{"formula": "tetragonal Pt₄RuFe₃", "sg": "I4/mmm", "xc": "PBEsol", "remark": "not the ground state; doubtful: the cell and its end members may not have kept one structure", "energy of mixing from FePt and RuPt in the P4/mmm structure [meV/atom]": 11.95}